Computed values

[DFT (r2SCAN)] rhombohedral CaC₂As₂ (R3m, #160): net moment = 0.00 μB/atom
[DFT (r2SCAN)] trigonal Ge₃MoN₃ (P-3m1, #164): net moment = 0.00 μB/atom
[DFT (r2SCAN)] CrFe2P3 (P21/c), (111) surface: work function = 4.76 eV
[DFT (r2SCAN)] tetragonal Ba₃SiSe₅ (I4/mcm, #140), (301) surface: surface energy = 0.45 J/m2